| crystal | symmetry | method | result |
|---|---|---|---|
| GePdTi | Pnma | r²SCAN | CIELAB lightness 78; CIELAB a* (+ red, − green) 0.00; b* 2; C* (CIELAB color) 2 |
| Cu2NiSe4Sn | P1 | r²SCAN | conduction-band effective mass 7° off the ac-plane normal 3.0 mₑ; effective electron mass at 7° to the a direction 4.2 mₑ; electron effective mass in a direction tilted 6 degrees from the perpendicular to the ab plane 5.5 mₑ |
| SrIr2Si2 | Fddd | r²SCAN | modulus of rigidity (G) 60.0 GPa; Young's modulus of elasticity 156 GPa; Poisson's ratio 0.30; mass density 9.10 g/cm3; bulk modulus B 126 GPa; elastic anisotropy index Aᵁ 0.59 |
| Hf6C | P-31m | r²SCAN | zz component of the Hf electric-field-gradient tensor in its principal axis system -25.4 ×10²¹ V/m²; η of the EFG at Hf 0.16; magnitude of the Hf quadrupole coupling constant 2067 MHz; maximum hafnium nuclear quadrupole resonance (NQR) frequency 442 MHz; zz component of the C electric-field-gradient tensor in its principal axis system -0.43 ×10²¹ V/m²; η of the EFG at C 0.00 |
| AcMnO2S | Cmcm | r²SCAN | effective mass of electrons along the crystallographic c axis 1.1 mₑ; conduction-band effective mass along a 5.6 mₑ; m_e* along b 32 mₑ |
| GeNaNbO5 | C2/c | r²SCAN | electron effective mass for density of states calculations 1.0 mₑ; electron effective density of states (Nc) at room temperature 2.6e+19 cm^-3; energy offset of the second conduction band from the first 0.34 eV; hole eff. mass 5.6 mₑ; density of states effective mass of holes 9.3 mₑ; effective density of states in the valence band at room temperature 7.1e+20 cm^-3 |
| Os4Si14Y5 | P21/c | r²SCAN | plasma frequency 1.59 eV; Fermi velocity v_F (rms) 2.28 ×10⁵ m/s; ρ_0λ product 50.2 ×10⁻¹⁶ Ω m²; lowest plasma frequency ω_p 1.19 eV; ħω_p (max) 2.06 eV; best-axis ρλ 35.6 ×10⁻¹⁶ Ω m² |
| ClGaGe | Cmcm | HSE | theoretical E_gap 1.05 eV |
| Ca8MgPt2 | C2/m | r²SCAN | platinum 5d occupation number per atom 9.5; mean energy of the filled platinum 5d states measured from the Fermi level -3.13 eV |
| Ba2Ca3Ga2 | C2/m | r²SCAN | volume 37.3 Å³/atom |
| Rb2KSbF6 | R3 | r2SCAN shifted to the HSE06 gap | static refractive index n(0) 1.53; optical dielectric constant 2.33; real refractive index (589 nm) 1.54; long-wavelength Δn 0.022; refractive-index anisotropy at 589 nm 0.024; Abbe number (ν_d) 41 |
| K4Np3S8V | R-3m | r2SCAN+rVV10 | Np-6d N(E_F) per eV per Np atom 0.071; Np-5f N(E_F) per eV per Np atom 0.75; V-3d N(E_F) per eV per V atom 0.20; S-3p N(E_F) per eV per S atom 0.061 |